First-principles data

RhCo (R-3m), (11-20) surface, thickness t = 4.0 Å
functional: DFT (PBE)
theoretical E_g: 0.0 eV